DFT results

crystal & space group & case & functional & remark & result \\
\hline
IGZO (InGaZnO4) & P2/m, No. 10 & Rh substituting for Ga (Rh_Ga), Ga and Zn ordered in rows, charge +2 & r2SCAN & - & Bader charge on a single O atom at 1.8 Å from the defect centre -0.95 e; avg. Bader charge (2 O sites, 1.9 Å from defect center) -1.02 e; Bader charge on a single O atom at 2.0 Å from the defect centre -1.13 e; Bader charge on a single O atom at 2.1 Å from the defect centre -1.17 e; Bader charge on a single Ga atom at 3.2 Å from the defect centre 1.91 e; avg. Bader charge (2 Zn sites, 3.2 Å from defect center) 1.32 e \\
free pair of neutral hydrogen and tellurium atoms & - & lowest electronic state found, relative to the separate atoms & scalar-relativistic LDA & not checked against measurements & V(r = 0.25 Å) 686.6 eV; V(r = 0.3 Å) 462.6 eV; V(r = 0.35 Å) 319.8 eV; V(r = 0.4 Å) 226.9 eV; V(r = 0.45 Å) 165.2 eV; V(r = 0.5 Å) 123.3 eV \\
MoO2Cl2 on hydroxyl-covered wurtzite ZnO (10-10) with μ1-OH, bridging OH and H2O densities of 3.0, 3.0 and 3.0 nm⁻², respectively & - & coverage 0.75 per nm², reacted: split into MoO3HCl (with OH from the surface, unbound) and Cl (on Zn), 1 Mo-Cl bond opened & r2SCAN+rVV10 & not checked against measurements; other products may be lower & reaction energy for chemisorption from the gas, with reaction at the surface (negative = exothermic) -1.56 eV \\
reaction Ni(Me-amd)2(g) + 2/3 Si3H8(g) → NiSi2(s) + 2 CH3NC(CH3)NCH2(g) + 11/3 H2(g) & - & Me-amd: N,N'-dimethylacetamidinate & ωB97M(2) with measured sublimation enthalpies and rev-vdW-DF2's formation energy of the solid & the same calculation in ωB97M-V missed its lab check & reaction enthalpy ΔH at T = 298 K 0.65 eV \\
AlLuPd & P-62m, No. 189 & averaged over orientations, single crystal with fully diffuse surfaces & PBEsol + a Boltzmann size-effect model & not checked against measurements; its bulk resistivity comes from a calculation that missed its lab check; the lattice has imaginary phonons at 295 K in one or more functionals & 295 K resistivity of a 5 nm-thick film 47.0 micro-ohm cm; 295 K resistivity of a 10 nm-thick film 38.9 micro-ohm cm; 295 K resistivity of a 20 nm-thick film 35.0 micro-ohm cm; 295 K resistivity of a 50 nm-thick film 32.7 micro-ohm cm \\
amorphous SiO2 with 4.1 OH/nm² & - & bis(ethylcyclopentadienyl)ruthenium adsorbed on a full inhibitor layer of HCOOH (bound by HCOOH + OH* → CHO2* + H2O; 4.1 per nm²), 1.45 nm² cell & transition-state theory on r2SCAN+rVV10 & not checked against measurements; one patch of a glass that a learned potential made; the slab has a lower form; with estimated vibrations & Arrhenius activation energy of molecular desorption at 250 °C 0.75 eV; log10 of the frequency factor for molecular desorption in s⁻¹ at 250 °C 18.2; log10(k_des/s⁻¹) for molecular desorption at 150 °C 9.2; log10(k_des/s⁻¹) for molecular desorption at 250 °C 11.0; log10(k_des/s⁻¹) for molecular desorption at 350 °C 12.1 \\
amorphous In-Ga-Zn oxide (In:Ga:Zn = 4:2:3) & - & O atom (bonded to 3 In and 1 Zn; 2.24 Å from the defect) at interstitial H (charge +1; as a hydroxyl; nearest metals Zn at 2.3 Å, Zn at 2.4 Å, Zn at 2.4 Å, In at 2.5 Å and Ga at 3.0 Å) & LAK on r2SCAN geometries & such values missed their lab check; a learned potential made the glass & ¹⁷O quadrupole coupling C_Q (eQV_zz/h) 1.97 MHz \\
a-InGaO (In:Ga = 3:1) & - & O atom (bonded to 2 In and 1 Ga; to 4 In without the defect; 2.30 Å from the defect) at an O vacancy holding one H (charge -1; as H on metal; the missing O was bonded to 4 In; nearest metals Ga at 1.6 Å, In at 2.2 Å, In at 2.3 Å, In at 2.6 Å and In at 3.7 Å) & HSE06 on r2SCAN geometries & such values missed their lab check; a learned potential made the glass; it may ionize in a larger cell; metals trap two of the electrons, and in HSE06 such forms are almost never as stable as charge +1 & ¹⁷O quadrupole coupling C_Q (eQV_zz/h) 3.10 MHz \\
Ga dangling bond backed by two As atoms and one O atom near the Al2O3 interface with the cation-terminated (001) face of In0.5Ga0.5As & - & 0.5 Å into the In0.5Ga0.5As from interface 2, the lower cation-terminated (001) face of In0.5Ga0.5As against Al2O3, total charge 0, reaction: among the atoms of Ga• + HF, a step that breaks In-As, In-F, Al-O and O-H and forms Ga-F, In-H and Al-F & HISS & one path at one site in one model; the products have a lower arrangement; not checked against measurements & final-state energy relative to the isolated neutral dangling bond and gas-phase HF -0.03 eV \\
hydroxylated monoclinic ZrO2(-111), with 4.5 bridging OH per nm² & - & reaction O-H* + HfCl4 → O-HfCl3* + HCl at a full inhibitor layer of bis(dimethylamino)dimethylsilane (bound by SiMe2(NMe2)2 + H* → SiC4H12N* + C2H7N; 2.3 per nm²), less one molecule per cell,, 1.33 nm² cell, gas at 10 Pa & transition-state theory on rev-vdW-DF2//r2SCAN+rVV10 & not checked against measurements; with estimated vibrations & common logarithm of the net per-site reaction rate in s⁻¹ at 150 °C, competition from other reactions ignored 1.2; common logarithm of the net per-site reaction rate in s⁻¹ at 250 °C, competition from other reactions ignored 3.3; common logarithm of the net per-site reaction rate in s⁻¹ at 350 °C, competition from other reactions ignored 4.0 \\
Al(CH3)2Br on Mo(111) & - & - & rev-vdW-DF2 & - & minimum adsorbate–surface Al–Mo distance 2.68 Å; minimum adsorbate–surface Br–Mo distance 2.60 Å; minimum adsorbate–surface C–Mo distance 2.27 Å; internal Al-Br bond length of the adsorbate 2.62 Å; maximum Al-C bond length within the adsorbate 2.20 Å \\
Ta(NH)F* + H* → Ta(NH)* + HF* on the N-terminated ε-TaN(10-11) surface & - & - & harmonic transition-state theory on RPBE//rev-vdW-DF2 & a reactant or product has no intact minimum & log10 of the forward rate constant in site⁻¹ s⁻¹ at 200 °C and unit coverages -25.4; log10 of the forward rate constant in site⁻¹ s⁻¹ at 300 °C and unit coverages -18.5; log10 of the forward rate constant in site⁻¹ s⁻¹ at 400 °C and unit coverages -13.6 \\
single Ru adatom on the W_0.75Ir_0.25 top layer of W(110) & - & - & r2SCAN+rVV10 & the added element's arrangement is assumed & adatom–W bond length (shortest) at the lowest-barrier diffusion transition state 2.28 Å; adatom height at the transition state of the easiest hop, relative to the clean surface's outermost atom 1.78 Å; net Bader charge at the saddle point of the lowest-energy hopping path -0.27 e; adatom spin moment magnitude (Hirshfeld) at the lowest-barrier hopping saddle point 1.09 μB \\
bare bixbyite In2O3(111) & - & ligand transfer O* + BF3 → O-BF2* + F*, which hands F to a top In atom (originally bonded to 5 O), 1.78 nm² cell & r2SCAN+rVV10 & - & F-In separation at the saddle point (bond formed in the reaction) 3.40 Å; B-O separation at the saddle point (bond formed in the reaction) 1.36 Å; boron-fluorine distance in the transition-state geometry, for the bond that breaks 2.46 Å; lower bound on ν‡, the imaginary frequency at the saddle point 78 cm-1 \\
the reaction CCCC* → CCC* + C* on Ru(10-15) & - & - & r2SCAN+rVV10//rev-vdW-DF2 & not checked against measurements & reaction energy for separately adsorbed reactants and products -0.15 eV \\
wz-GaN:Mg,Si with 16.7% Mg and 16.7% Si as percentages of all cation sites & - & (0001) film at +2% biaxial strain, one quasi-random Ga32Mg8Si8N48 cell & LDA & not checked against measurements & kt^2 5.0 % \\
alpha-silicon nitride & P31c, No. 159 & Cr substituting for Si (Cr_Si), on the 6c site with 4 N neighbours at a mean 1.74 Å & DD-RSH-CAM & this method missed its lab check on levels & E_ZPL (electron capture, initial charge 0) 4.29 eV; dFC (electron capture, initial charge state 0) 1.03 eV; mean energy of the phonons coupled to electron capture by a center of charge 0 111 meV; Huang–Rhys factor (lower bound) for electron capture in the 0 charge state 9.3; classical barrier for electron capture by multiphonon emission at a center of charge 0 2.57 eV; PL band maximum ħω_max for radiative capture of a CBM electron in charge state 0 3.26 eV \\
single Na atom on freestanding 1H-MoS2 monolayer with an S divacancy formed by removing the top and bottom S atoms of one column & - & - & HSE06+rVV10 on r2SCAN+rVV10 geometries & not checked against measurements & Eb for penetration through the sheet, from the landing site 5.97 eV \\
Si–Ge bond-breaking step for Si(OSiH3)3-GeH3 + HF2⁻ in aqueous solution (cluster model of the SiGe underlying the native oxide) & - & 3 further explicit waters, etchant at 1 mol/L, associative path & ωB97M-V/SMD//B3LYP-D4 & this method missed its lab check & Eel(reactant complex) − Eel(separated reactants) -28.3 kJ/mol; electronic energy change from the separated reactants to the first transition state (forming the Si-F bond) -29.6 kJ/mol; relative electronic energy of the first intermediate (adduct, separated reactants = 0) -39.5 kJ/mol; electronic energy change from the isolated reactants to transition state 2 (Si-Ge bond dissociation) -17.5 kJ/mol; E_elec rel. to isolated reactants (2nd intermediate, bond broken, new group on centre) -38.4 kJ/mol; E_rel of TS3 (2 H transfers, electronic energy, zero at isolated reactants) -29.7 kJ/mol \\
gas-phase dissociative ionization e⁻ + MoOCl(NEtMe) → MoOCl + NEtMe⁺ (rearranged) + 2 e⁻ & - & - & r2SCAN-D4//ωB97X-D3(BJ) & not checked against measurements; a ground state's spin is unsure & Eth (thermochemical, 0 K) 8.64 eV \\
gas-phase ion-pair formation e⁻ + AlBr3(NCMe) → AlBr3⁻ + MeCN⁺ + e⁻ & - & NCMe: acetonitrile & B2GP-PLYP-D3(BJ)//ωB97X-D3(BJ) & not checked against measurements & Eth (thermochemical, 0 K) 11.79 eV \\
a-In–Ga–Zn–O with cation ratio In:Ga:Zn = 3:1:2 & - & Ga atom (bonded to 4 O at 1.83 to 1.86 Å), defect-free, quenched sample 1 & r2SCAN with semicore states & such values missed their lab check; a learned potential made the glass & ⁷¹Ga C_Q -12.3 MHz \\
the aqueous oxidation of the Ge-H bond of GeH(SiH3)F-H (a cluster model of SiGe) by peracetic acid & - & 3 further explicit waters, etchant at 1 mol/L, multistep oxidation & B3LYP-D4/C-PCM & this method missed its lab check; B3LYP-D4 and ωB97M-V disagree, so the saddle may be misplaced; ωB97M-V's barriers for Ge and SiGe are far above those from measured etch rates & Gibbs free energy increase at 25 °C between the two points that define the ωB97M-V barrier 87.5 kJ/mol \\
a-InGaO (In:Ga = 1:5) & - & Ga atom (bonded to 5 O; 3.13 Å from the defect) at interstitial H (charge -1; as H on metal; nearest metals Ga at 1.5 Å, Ga at 2.8 Å, Ga at 3.1 Å, Ga at 3.3 Å and In at 3.4 Å) & HSE06 on r2SCAN geometries & such values missed their lab check; a learned potential made the glass; usually not the lowest form at this charge & ⁷¹Ga C_Q 13.7 MHz \\